Calculated properties

GaSb (space group F-43m) doped with Ge to 1.1×10²¹ cm⁻³ (6.25% substitution of Sb), periodic array of neutral dopants, at the undoped r2SCAN+rVV10 lattice, no spin-orbit coupling | HSE06 on r²SCAN geometries (remark: this method missed its lab check) | computed change in the band gap on doping (between the host-like band edges): -0.093 eV
amorphous In-Ga-Zn oxide (In:Ga:Zn = 1:2:1), In atom (bonded to 6 O; 2.70 Å from the defect) at interstitial H (charge +1; as a hydroxyl; nearest metals Ga at 2.3 Å, Ga at 2.6 Å, In at 2.7 Å, Ga at 2.8 Å and In at 3.0 Å) | HSE06 on r²SCAN geometries (remark: such values missed their lab check, which had only other elements; a learned potential made the glass) | quadrupole coupling C_Q of ¹¹⁵In: 229 MHz